Simulation summary

r2SCAN meta-GGA predicts that an O atom (bonded to 4 Zn; 3.80 Å from the defect) at an O vacancy holding one H (charge -1; as H on metal; the missing O was bonded to 5 Zn; nearest metals Zn at 2.0 Å, Zn at 2.0 Å, Zn at 2.2 Å, Zn at 2.4 Å and Zn at 2.5 Å) in amorphous Ga-Zn-O with Ga:Zn = 1:5 (remark: not checked against measurements; a learned potential made the glass; it may ionize in a larger cell; metals trap two of the electrons, and in HSE06 such forms are almost never as stable as charge +1; without the cell's charged background, about 0.2 eV higher per unit of positive charge; with the core hole its sign may differ) has an initial-state O 1s binding-energy shift (relative to its element's mean in the defect-free film) of -0.34 eV and an initial-state O 1s binding-energy shift (relative to the same atom without the defect) of -0.24 eV. r2SCAN meta-GGA predicts that an O vacancy (charge 0) in amorphous In-Ga-O with In:Ga = 1:5 (remark: not checked against measurements; a learned potential made the glass; with the core hole its sign may differ; some sites include a lasting rearrangement of the glass) has an initial-state O 1s binding-energy shift (averaged over the O within 4 Å of the defect, relative to the same atoms without it, mean over 32 sites) of -0.01 eV, an initial-state O 1s binding-energy shift (averaged over the O within 4 Å of the defect, relative to the same atoms without it, lowest of 32 sites) of -0.18 eV, an initial-state O 1s binding-energy shift (averaged over the O within 4 Å of the defect, relative to the same atoms without it, highest of 32 sites) of 0.18 eV and a scatter (1σ) of the initial-state O 1s binding-energy shift (among 32 sites, each averaged over the O within 4 Å of the defect, relative to the same atoms without it) of 0.09 eV. r2SCAN meta-GGA gives an O atom (bonded to 4 In; 2.70 Å from the defect) at an O vacancy holding two H (charge 0; as two H on metals; the missing O was bonded to 2 In and 2 Zn; nearest metals In at 2.2 Å, In at 2.2 Å, Zn at 2.4 Å, Zn at 3.1 Å and Zn at 3.1 Å) in amorphous In-Ga-Zn-O (In:Ga:Zn = 2:1:3) (remark: not checked against measurements; a learned potential made the glass; with the core hole its sign may differ) an initial-state O 1s binding-energy shift (relative to its element's mean in the defect-free film) of 0.03 eV and an initial-state O 1s binding-energy shift (relative to the same atom without the defect) of -0.13 eV. r2SCAN meta-GGA gives an O atom (bonded to 1 Ga and 4 Zn; to 1 Ga and 3 Zn without the defect; 3.39 Å from the defect) at an O vacancy holding one H (charge -1; as H on metal; the missing O was bonded to 1 Ga and 2 Zn; nearest metals Zn at 1.4 Å, Ga at 1.8 Å, Zn at 2.0 Å, Zn at 3.4 Å and In at 3.6 Å) in amorphous In-Ga-Zn oxide (In:Ga:Zn = 1:1:4) (remark: not checked against measurements; a learned potential made the glass; it may ionize in a larger cell; metals trap two of the electrons, and in HSE06 such forms are almost never as stable as charge +1; without the cell's charged background, about 0.2 eV higher per unit of positive charge; with the core hole its sign may differ) an initial-state O 1s binding-energy shift (relative to its element's mean in the defect-free film) of 0.00 eV and an initial-state O 1s binding-energy shift (relative to the same atom without the defect) of -0.23 eV. r2SCAN meta-GGA predicts that an O atom (of a hydroxyl; neighbours Zn at 2.03 Å (which has 4 O), Zn at 2.04 Å (4 O), In at 2.42 Å (6 O); H at 1.001 Å; 1.0 Å from the defect) at interstitial H (charge -1; as a hydroxyl; nearest metals Zn at 2.4 Å, Zn at 2.4 Å, In at 2.6 Å, Zn at 2.7 Å and In at 2.9 Å) in amorphous In-Zn-O with In:Zn = 1:5 (remark: not checked against measurements; a learned potential made the glass; it may ionize in a larger cell; metals trap two of the electrons, and in HSE06 such forms are almost never as stable as charge +1; without the cell's charged background, about 0.2 eV higher per unit of positive charge; with the core hole its sign may differ) has an initial-state O 1s binding-energy shift (relative to its element's mean in the defect-free film) of 0.41 eV and an initial-state O 1s binding-energy shift (relative to the same atom without the defect) of 1.06 eV. r2SCAN meta-GGA gives an O atom (bonded to 3 In and 1 Zn; 3.69 Å from the defect) at an O vacancy (charge +2; the missing O was bonded to 3 In; nearest metals In at 2.0 Å, In at 2.3 Å, Zn at 3.3 Å, In at 3.3 Å and In at 3.6 Å) in amorphous In-Zn-O with In:Zn = 2:1 (remark: not checked against measurements; a learned potential made the glass; the structure isn't a minimum in HSE06; includes a lasting rearrangement of the glass; without the cell's charged background, about 0.2 eV higher per unit of positive charge; with the core hole its sign may differ) an initial-state O 1s binding-energy shift (relative to its element's mean in the defect-free film) of -0.14 eV and an initial-state O 1s binding-energy shift (relative to the same atom without the defect) of -0.10 eV. r2SCAN meta-GGA predicts that an O atom (bonded to 2 In and 1 Ga; 2.65 Å from the defect) at an O vacancy holding two H (charge 0; as two H on metals; the missing O was bonded to 1 In and 2 Ga; nearest metals Ga at 2.1 Å, In at 2.1 Å, Ga at 2.4 Å, Ga at 3.2 Å and In at 3.7 Å) in amorphous In-Ga-Zn-O (In:Ga:Zn = 3:2:1) (remark: not checked against measurements; a learned potential made the glass; with the core hole its sign may differ) has an initial-state O 1s binding-energy shift (relative to its element's mean in the defect-free film) of -0.52 eV and an initial-state O 1s binding-energy shift (relative to the same atom without the defect) of -0.15 eV. r2SCAN meta-GGA gives an O atom (bonded to 3 Ga; 2.50 Å from the defect) at interstitial H (charge -1; as H on metal; nearest metals Ga at 1.6 Å, Ga at 2.5 Å, Ga at 3.0 Å, Ga at 3.2 Å and Ga at 3.3 Å) in amorphous Ga2O3 (remark: not checked against measurements; a learned potential made the glass; usually not the lowest form at this charge; includes a lasting rearrangement of the glass; without the cell's charged background, about 0.2 eV higher per unit of positive charge; with the core hole its sign may differ) an initial-state O 1s binding-energy shift (relative to its element's mean in the defect-free film) of 0.21 eV and an initial-state O 1s binding-energy shift (relative to the same atom without the defect) of -0.05 eV. r2SCAN meta-GGA gives an O atom (bonded to 1 In, 1 Ga and 1 Zn; to 1 In, 1 Ga and 2 Zn without the defect; 3.91 Å from the defect) at interstitial H (charge +1; as a hydroxyl; nearest metals Ga at 2.3 Å, Ga at 2.6 Å, In at 2.7 Å, Zn at 3.2 Å and In at 3.2 Å) in amorphous In-Ga-Zn oxide (In:Ga:Zn = 4:1:1) (remark: not checked against measurements; a learned potential made the glass; without the cell's charged background, about 0.2 eV higher per unit of positive charge; with the core hole its sign may differ) an initial-state O 1s binding-energy shift (relative to its element's mean in the defect-free film) of 0.39 eV and an initial-state O 1s binding-energy shift (relative to the same atom without the defect) of -0.30 eV. r2SCAN meta-GGA gives an O atom (bonded to 3 In and 1 Ga; 3.21 Å from the defect) at an O vacancy holding one H (charge +1; as H on metal; the missing O was bonded to 1 In and 2 Zn; nearest metals Zn at 1.9 Å, Zn at 2.0 Å, In at 2.1 Å, In at 3.3 Å and Ga at 3.4 Å) in amorphous In-Ga-Zn-O (In:Ga:Zn = 3:1:2) (remark: not checked against measurements; a learned potential made the glass; without the cell's charged background, about 0.2 eV higher per unit of positive charge; with the core hole its sign may differ) an initial-state O 1s binding-energy shift (relative to its element's mean in the defect-free film) of 1.00 eV and an initial-state O 1s binding-energy shift (relative to the same atom without the defect) of 0.20 eV. r2SCAN meta-GGA gives an O atom (neighbours Zn at 1.98 Å (which has 5 O), Zn at 2.08 Å (6 O), In at 2.14 Å (5 O), In at 2.18 Å (5 O)) in amorphous In-Ga-Zn-O (In:Ga:Zn = 3:1:1) (defect-free quenched configuration #8) (remark: not checked against measurements; a learned potential made the glass) an initial-state O 1s binding-energy shift (relative to its element's mean in the defect-free film) of -0.25 eV. r2SCAN meta-GGA predicts that an O atom (bonded to 1 In and 2 Ga; 2.76 Å from the defect) at an O vacancy holding two H (charge 0; as two H on metals; the missing O was bonded to 3 In and 1 Ga; nearest metals In at 1.9 Å, In at 2.1 Å, Ga at 2.4 Å, In at 2.5 Å and In at 3.9 Å) in amorphous In-Ga-O with In:Ga = 1:1 (remark: not checked against measurements; a learned potential made the glass; with the core hole its sign may differ) has an initial-state O 1s binding-energy shift (relative to its element's mean in the defect-free film) of 0.00 eV and an initial-state O 1s binding-energy shift (relative to the same atom without the defect) of -0.05 eV. r2SCAN meta-GGA predicts that an O atom (bonded to 2 In and 1 Ga; 2.66 Å from the defect) at interstitial H (charge -1; as H on metal; nearest metals Ga at 1.6 Å, Ga at 1.8 Å, Ga at 2.8 Å, In at 3.0 Å and Ga at 3.2 Å) in amorphous In-Ga-Zn-O (In:Ga:Zn = 1:2:1) (remark: not checked against measurements; a learned potential made the glass; usually not the lowest form at this charge; without the cell's charged background, about 0.2 eV higher per unit of positive charge; with the core hole its sign may differ) has an initial-state O 1s binding-energy shift (relative to its element's mean in the defect-free film) of 0.15 eV and an initial-state O 1s binding-energy shift (relative to the same atom without the defect) of -0.04 eV. r2SCAN meta-GGA predicts that an O atom (bonded to 2 In and 2 Zn; 2.98 Å from the defect) at an O vacancy (charge +2; the missing O was bonded to 2 In and 2 Zn; nearest metals In at 2.1 Å, In at 2.2 Å, Zn at 2.4 Å, Zn at 2.7 Å and Zn at 3.3 Å) in amorphous In-Zn oxide (In:Zn = 1:1) (remark: not checked against measurements; a learned potential made the glass; without the cell's charged background, about 0.2 eV higher per unit of positive charge; with the core hole its sign may differ) has an initial-state O 1s binding-energy shift (relative to its element's mean in the defect-free film) of -0.22 eV and an initial-state O 1s binding-energy shift (relative to the same atom without the defect) of 0.07 eV. r2SCAN meta-GGA gives an O atom (bonded to 1 In and 2 Zn; to 2 In and 2 Zn without the defect; 3.13 Å from the defect) at interstitial H (charge -1; as a hydroxyl; nearest metals Zn at 2.5 Å, In at 2.7 Å, In at 2.9 Å, In at 2.9 Å and In at 3.1 Å) in amorphous In-Zn-O with In:Zn = 5:1 (remark: not checked against measurements; a learned potential made the glass; it may ionize in a larger cell; metals trap two of the electrons, and in HSE06 such forms are almost never as stable as charge +1; includes a lasting rearrangement of the glass; without the cell's charged background, about 0.2 eV higher per unit of positive charge; with the core hole its sign may differ) an initial-state O 1s binding-energy shift (relative to its element's mean in the defect-free film) of -0.52 eV and an initial-state O 1s binding-energy shift (relative to the same atom without the defect) of 0.02 eV. r2SCAN meta-GGA gives an O atom (of a hydroxyl; neighbours Zn at 2.00 Å (which has 5 O), In at 2.26 Å (4 O); H at 0.965 Å; 0.97 Å from the defect) at interstitial H (charge -1; as a hydroxyl; nearest metals Ga at 2.4 Å, Zn at 2.4 Å, In at 2.7 Å, Ga at 3.0 Å and Ga at 3.0 Å) in amorphous In-Ga-Zn oxide (In:Ga:Zn = 1:3:2) (remark: not checked against measurements; a learned potential made the glass; metals trap two of the electrons, and in HSE06 such forms are almost never as stable as charge +1; without the cell's charged background, about 0.2 eV higher per unit of positive charge; with the core hole its sign may differ) an initial-state O 1s binding-energy shift (relative to its element's mean in the defect-free film) of 0.24 eV and an initial-state O 1s binding-energy shift (relative to the same atom without the defect) of 0.70 eV. r2SCAN meta-GGA gives an O atom (bonded to 2 In and 1 Zn; 3.68 Å from the defect) at interstitial H (charge -1; as a hydroxyl; nearest metals Ga at 2.3 Å, Zn at 2.5 Å, Zn at 2.8 Å, Ga at 2.9 Å and In at 2.9 Å) in amorphous In-Ga-Zn-O (In:Ga:Zn = 2:3:1) (remark: not checked against measurements; a learned potential made the glass; it may ionize in a larger cell; metals trap two of the electrons, and in HSE06 such forms are almost never as stable as charge +1; without the cell's charged background, about 0.2 eV higher per unit of positive charge; with the core hole its sign may differ) an initial-state O 1s binding-energy shift (relative to its element's mean in the defect-free film) of -0.54 eV and an initial-state O 1s binding-energy shift (relative to the same atom without the defect) of -0.12 eV. r2SCAN meta-GGA predicts that an O atom (bonded to 3 In; 3.49 Å from the defect) at interstitial H (charge -1; as H on metal; nearest metals In at 1.8 Å, In at 1.9 Å, Ga at 2.6 Å, Ga at 3.0 Å and Ga at 3.1 Å) in amorphous In-Ga-O with In:Ga = 1:2 (remark: not checked against measurements; a learned potential made the glass; usually not the lowest form at this charge; includes a lasting rearrangement of the glass; without the cell's charged background, about 0.2 eV higher per unit of positive charge; with the core hole its sign may differ) has an initial-state O 1s binding-energy shift (relative to its element's mean in the defect-free film) of -0.47 eV and an initial-state O 1s binding-energy shift (relative to the same atom without the defect) of 0.06 eV. r2SCAN meta-GGA gives an O atom (bonded to 1 In, 1 Ga and 1 Zn; 3.14 Å from the defect) at an O vacancy holding one H (charge +1; as H on metal; the missing O was bonded to 2 In and 1 Ga; nearest metals Ga at 1.7 Å, In at 2.2 Å, In at 2.3 Å, Ga at 3.0 Å and Zn at 3.1 Å) in amorphous InGaZnO4 of low density (4.75 g/cm³) (remark: not checked against measurements; a learned potential made the glass; without the cell's charged background, about 0.2 eV higher per unit of positive charge; with the core hole its sign may differ) an initial-state O 1s binding-energy shift (relative to its element's mean in the defect-free film) of -0.43 eV and an initial-state O 1s binding-energy shift (relative to the same atom without the defect) of -0.44 eV. r2SCAN meta-GGA predicts that an O atom (bonded to 2 In and 2 Zn; 2.70 Å from the defect) at an O vacancy holding one H (charge -1; as H on metal; the missing O was bonded to 2 In and 2 Zn; nearest metals Zn at 1.9 Å, In at 1.9 Å, Zn at 2.4 Å, In at 2.6 Å and Zn at 3.0 Å) in amorphous In-Zn oxide (In:Zn = 1:2) (remark: not checked against measurements; a learned potential made the glass; it may ionize in a larger cell; metals trap two of the electrons, and in HSE06 such forms are almost never as stable as charge +1; without the cell's charged background, about 0.2 eV higher per unit of positive charge; with the core hole its sign may differ) has an initial-state O 1s binding-energy shift (relative to its element's mean in the defect-free film) of 0.34 eV and an initial-state O 1s binding-energy shift (relative to the same atom without the defect) of 0.02 eV. r2SCAN meta-GGA gives an O atom (bonded to 3 In and 1 Ga; 2.93 Å from the defect) at interstitial H (charge +1; as a hydroxyl; nearest metals In at 2.5 Å, In at 2.5 Å, In at 2.8 Å, In at 3.0 Å and In at 3.1 Å) in amorphous In-Ga-O with In:Ga = 2:1 (remark: not checked against measurements; a learned potential made the glass; without the cell's charged background, about 0.2 eV higher per unit of positive charge; with the core hole its sign may differ) an initial-state O 1s binding-energy shift (relative to its element's mean in the defect-free film) of 0.03 eV and an initial-state O 1s binding-energy shift (relative to the same atom without the defect) of 0.03 eV. r2SCAN meta-GGA gives an O atom (bonded to 1 In and 3 Zn; 3.35 Å from the defect) at interstitial H (charge -1; as H on metal; nearest metals Zn at 1.6 Å, In at 1.9 Å, Ga at 3.4 Å, Zn at 3.5 Å and Zn at 3.5 Å) in amorphous In-Ga-Zn-O (In:Ga:Zn = 2:1:2) (remark: not checked against measurements; a learned potential made the glass; usually not the lowest form at this charge; without the cell's charged background, about 0.2 eV higher per unit of positive charge; with the core hole its sign may differ) an initial-state O 1s binding-energy shift (relative to its element's mean in the defect-free film) of 0.01 eV and an initial-state O 1s binding-energy shift (relative to the same atom without the defect) of 0.16 eV. r2SCAN meta-GGA gives an O atom (bonded to 2 In and 2 Zn; 3.19 Å from the defect) at two interstitial H from a split H2 (charge 0; as one H on metal and a hydroxyl; the metals nearest to either H are Zn at 1.6 Å, Zn at 2.3 Å, Zn at 2.4 Å, Zn at 2.4 Å and Zn at 2.6 Å) in amorphous In-Zn-O with In:Zn = 1:3 (remark: not checked against measurements; a learned potential made the glass; with the core hole its sign may differ) an initial-state O 1s binding-energy shift (relative to its element's mean in the defect-free film) of 0.07 eV and an initial-state O 1s binding-energy shift (relative to the same atom without the defect) of -0.10 eV. r2SCAN meta-GGA predicts that an O atom (bonded to 2 In and 1 Zn; to 3 In without the defect; 2.96 Å from the defect) at interstitial H (charge -1; as H on metal; nearest metals Zn at 1.6 Å, Ga at 1.8 Å, Zn at 2.9 Å, Ga at 3.0 Å and Ga at 3.3 Å) in amorphous In-Ga-Zn-O (In:Ga:Zn = 1:1:2) (remark: not checked against measurements; a learned potential made the glass; usually not the lowest form at this charge; includes a lasting rearrangement of the glass; without the cell's charged background, about 0.2 eV higher per unit of positive charge; with the core hole its sign may differ) has an initial-state O 1s binding-energy shift (relative to its element's mean in the defect-free film) of -0.94 eV and an initial-state O 1s binding-energy shift (relative to the same atom without the defect) of -0.57 eV. r2SCAN meta-GGA gives an O atom (bonded to 2 Ga and 1 Zn; 2.59 Å from the defect) at interstitial H (charge -1; as a hydroxyl; nearest metals Ga at 2.2 Å, Ga at 2.2 Å, Zn at 2.4 Å, Ga at 2.9 Å and Ga at 3.1 Å) in amorphous Ga-Zn-O with Ga:Zn = 2:1 (remark: not checked against measurements; a learned potential made the glass; metals trap two of the electrons; without the cell's charged background, about 0.2 eV higher per unit of positive charge; with the core hole its sign may differ) an initial-state O 1s binding-energy shift (relative to its element's mean in the defect-free film) of -0.06 eV and an initial-state O 1s binding-energy shift (relative to the same atom without the defect) of 0.16 eV. r2SCAN meta-GGA predicts that an O atom (bonded to 2 Ga and 1 Zn; 3.90 Å from the defect) at interstitial H (charge -1; as H on metal; nearest metals Zn at 1.7 Å, Zn at 1.7 Å, Zn at 2.8 Å, Zn at 3.1 Å and Ga at 3.2 Å) in amorphous Ga-Zn-O with Ga:Zn = 1:1 (remark: not checked against measurements; a learned potential made the glass; usually not the lowest form at this charge; without the cell's charged background, about 0.2 eV higher per unit of positive charge; with the core hole its sign may differ) has an initial-state O 1s binding-energy shift (relative to its element's mean in the defect-free film) of 0.20 eV and an initial-state O 1s binding-energy shift (relative to the same atom without the defect) of -0.01 eV. r2SCAN meta-GGA predicts that an O atom (neighbours Ga at 1.81 Å (which has 3 O), Zn at 1.97 Å (4 O), In at 2.09 Å (6 O); 1.98 Å from the defect) at an O vacancy holding one H (charge -1; as H on metal; the missing O was bonded to 1 In, 1 Ga and 1 Zn; nearest metals Zn at 1.5 Å, In at 2.1 Å, Ga at 2.5 Å, Zn at 3.3 Å and Zn at 3.4 Å) in amorphous In-Ga-Zn-O (In:Ga:Zn = 5:1:3) (remark: not checked against measurements; a learned potential made the glass; it may ionize in a larger cell; metals trap two of the electrons, and in HSE06 such forms are almost never as stable as charge +1; without the cell's charged background, about 0.2 eV higher per unit of positive charge; with the core hole its sign may differ) has an initial-state O 1s binding-energy shift (relative to its element's mean in the defect-free film) of -0.82 eV and an initial-state O 1s binding-energy shift (relative to the same atom without the defect) of -0.85 eV. r2SCAN meta-GGA predicts that an O atom (bonded to 3 Zn; to 1 Ga and 3 Zn without the defect; 2.45 Å from the defect) at interstitial H (charge -1; as a hydroxyl; nearest metals Zn at 2.2 Å, Zn at 2.4 Å, Ga at 2.4 Å, Zn at 2.7 Å and Zn at 2.8 Å) in amorphous In-Ga-Zn-O (In:Ga:Zn = 1:3:6) (remark: not checked against measurements; a learned potential made the glass; metals trap two of the electrons, and in HSE06 such forms are almost never as stable as charge +1; includes a lasting rearrangement of the glass; without the cell's charged background, about 0.2 eV higher per unit of positive charge; with the core hole its sign may differ) has an initial-state O 1s binding-energy shift (relative to its element's mean in the defect-free film) of -0.57 eV and an initial-state O 1s binding-energy shift (relative to the same atom without the defect) of -1.02 eV. r2SCAN meta-GGA gives an O atom (bonded to 2 In and 1 Ga; 3.91 Å from the defect) at interstitial H (charge +1; as a hydroxyl; nearest metals In at 2.7 Å, Zn at 2.9 Å, In at 3.0 Å, Zn at 3.0 Å and In at 3.0 Å) in amorphous In-Ga-Zn-O (In:Ga:Zn = 2:2:1) (remark: not checked against measurements; a learned potential made the glass; includes a lasting rearrangement of the glass; without the cell's charged background, about 0.2 eV higher per unit of positive charge; with the core hole its sign may differ) an initial-state O 1s binding-energy shift (relative to its element's mean in the defect-free film) of -0.46 eV and an initial-state O 1s binding-energy shift (relative to the same atom without the defect) of -0.05 eV. r2SCAN meta-GGA gives an O atom (bonded to 2 In, 1 Ga and 1 Zn; 3.75 Å from the defect) at interstitial H (charge -1; as H on metal; nearest metals Ga at 1.6 Å, Zn at 1.8 Å, Ga at 2.8 Å, Ga at 2.9 Å and In at 3.1 Å) in amorphous In-Ga-Zn oxide (In:Ga:Zn = 1:4:1) (remark: not checked against measurements; a learned potential made the glass; usually not the lowest form at this charge; includes a lasting rearrangement of the glass; without the cell's charged background, about 0.2 eV higher per unit of positive charge; with the core hole its sign may differ) an initial-state O 1s binding-energy shift (relative to its element's mean in the defect-free film) of 0.16 eV and an initial-state O 1s binding-energy shift (relative to the same atom without the defect) of -0.10 eV. r2SCAN meta-GGA gives an O atom (bonded to 1 In, 1 Ga and 1 Zn; 2.76 Å from the defect) at interstitial H (charge -1; as H on metal; nearest metals Ga at 1.6 Å, In at 2.6 Å, Ga at 2.7 Å, Zn at 2.7 Å and Ga at 2.8 Å) in amorphous In-Ga-Zn-O (In:Ga:Zn = 2:1:1) (remark: not checked against measurements; a learned potential made the glass; usually not the lowest form at this charge; without the cell's charged background, about 0.2 eV higher per unit of positive charge; with the core hole its sign may differ) an initial-state O 1s binding-energy shift (relative to its element's mean in the defect-free film) of -0.14 eV and an initial-state O 1s binding-energy shift (relative to the same atom without the defect) of -0.10 eV. r2SCAN meta-GGA gives an O atom (bonded to 2 In, 1 Ga and 1 Zn; 3.39 Å from the defect) at an O vacancy with one H 2.8 Å away (charge -1; as H on metal; the missing O was bonded to 3 In; the metals nearest to the vacant site are In at 1.9 Å, In at 2.0 Å, In at 2.5 Å, In at 3.1 Å and In at 3.2 Å) in amorphous In-Ga-Zn-O (In:Ga:Zn = 4:2:3) (remark: not checked against measurements; a learned potential made the glass; metals trap two of the electrons, and in HSE06 such forms are almost never as stable as charge +1; without the cell's charged background, about 0.2 eV higher per unit of positive charge; with the core hole its sign may differ) an initial-state O 1s binding-energy shift (relative to its element's mean in the defect-free film) of -0.17 eV and an initial-state O 1s binding-energy shift (relative to the same atom without the defect) of 0.07 eV.